Calculated properties

Q: What does GGA-PBEsol give for Sc3AlO (scandium aluminum oxide) [P63/mmc]?
A: The lowest zone-center optical phonon frequency (negative if imaginary) is 103.3 1/cm, the basal-plane ρ_e-ph at 300 K is 145.5 μΩ-cm, the e-ph resistivity at 300 K (I ∥ c) is 51.30 μΩ-cm, the dimensionless electron–phonon coupling λ_el-ph is 0.426 and the electron mean free path λ (300 K) is 2.093 nm.

Q: What does r2SCAN meta-GGA give for PbSnAu2Ag2O4 [C2] (+1% biaxial strain in the (001) plane, other dimensions held)?
A: The static relative permittivity is 14.5.

Q: What does GGA-PBEsol give for TaNb4Mo intermetallic [Cmmm] (+1% uniaxial strain along [100])?
A: The near-Fermi-level density of states (DOS, window half-width ≈ 0.2 eV) is 1.187 states/eV per atom, the energy relative to the unstrained structure is 1.101 meV per atom and the uniaxial normal stress (compression negative) is 2.034 GPa.

Q: What does DFT-LDA give for Ca4Co [Pm-3m]?
A: The formation enthalpy is 0.12 eV per atom.

Q: What does GGA-PBEsol give for W2Co3Al intermetallic [Cmmm] (-3.6% biaxial strain in the (001) plane, other dimensions held)?
A: The lowest zone-center optical phonon frequency (negative if imaginary) is 81.53 1/cm.

Q: What does SevenNet-l3i5 (machine-learned potential) give for ScNb3Zr2 [P-62m] (on the lattice of ScHf3Zr2) (remark: without LO-TO splitting)?
A: The maximum zone-center phonon frequency (no LO-TO splitting) is 158 1/cm.

Task: estimate the MACE-MPA-0 (machine-learned potential) result for LiIrSe2 (lithium iridium selenide) [R-3m].
Answer: compression modulus 57 GPa

Task: estimate the optB88-vdW result for CuCdOS [P4/nmm] (+1.5% biaxial strain in the (100) plane).
Answer: calculated E_g 0.00 eV

Task: estimate the HSE06 hybrid DFT result for InGa2Al3P6 (indium gallium aluminum phosphide) [Pmm2] (on the lattice of InGa2Al3As6).
Answer: calculated smallest direct gap 2.014 eV

Task: estimate the DFT-LDA result for ReTaS3Te [P3m1].
Answer: V/N 18.4 Å³/atom

Q: What does r2SCAN meta-GGA give for KNaSn2Bi2 intermetallic [P4mm]?
A: The near-Fermi-level density of states (DOS, window half-width ≈ 0.2 eV) is 0.391 states/eV per atom.

Task: estimate the GGA-PBEsol result for Mg3SSe2 [P3m1].
Answer: V/N 24.9 Å³/atom

Task: estimate the vdW-DF-cx result for Pt3Ge (platinum germanide) [I4/mcm].
Answer: near-Fermi-level density of states (DOS, window half-width ≈ 0.4 eV) 0.392 states/eV per atom

Task: estimate the MACE-MPA-0 (machine-learned potential) result for Mg4SnTe5 [I4/mmm].
Answer: lowest zone-center optical phonon frequency (negative if imaginary) 31.48 1/cm

Task: estimate the r2SCAN meta-GGA result for BaSr3Co2Pd2N2 [Fmmm] (+1% biaxial strain in the (010) plane, other dimensions held).
Answer: near-Fermi-level density of states (DOS, window half-width ≈ 0.2 eV) 0.408 states/eV per atom, energy relative to the unstrained structure 2.771 meV per atom and average in-plane stress (tensile positive) 2.078 GPa

Task: estimate the vdW-DF2 result for antiperovskite PbSr3O (-1% biaxial strain in the (110) plane).
Answer: calculated E_g 0.00 eV

Task: estimate the MACE-MPA-0 (machine-learned potential) result for KGaH [R-3m].
Answer: formation enthalpy -0.22 eV per atom

Q: What does GGA-PBEsol give for Al7P4Sb2As [P1]?
A: The compression modulus is 73 GPa.

Q: What does optB86b-vdW give for SbGa3Se4TeS [Cm] (remark: doubtful: it includes the strain energy of another functional's geometry)?
A: The formation enthalpy is -0.38 eV per atom.

Q: What does r2SCAN meta-GGA give for Y2SiC2N6 [C2/m]?
A: The average nearest-neighbor distance around C (CN = 2) is 1.230 angstrom and the average nearest-neighbor distance around Si (CN = 2) is 1.572 angstrom.

Q: What does GGA-PBEsol give for Sc2SnSb (scandium tin antimonide) [R-3m]?
A: The compression modulus is 68 GPa.

Task: estimate the GW (G₀W₀@r2SCAN) result for zinc-blende CdS.
Answer: calculated smallest direct gap 2.233 eV
In the lab, it shows a band gap of 2.4 eV (zincblende, 300 K, direct).

Task: estimate the PET-OMat-S (machine-learned potential) result for Y3LuZr2P6 (yttrium lutetium zirconium phosphide) [Amm2].
Answer: compression modulus 97 GPa

Q: What does DSH give for Al2S3 (aluminum sulfide) [Imm2]?
A: The calculated smallest direct gap is 3.726 eV.
As measured, Al2S3 (P61) has a band gap of 4.1 eV.